| Compound | Theory | Energy from the start [eV] |
|---|---|---|
| Si: the Si(001) surface with 1 Ge, 1 O, 1 Si and 3 H added, structure c1d3f7 | DFT (r2SCAN) | -4.53 |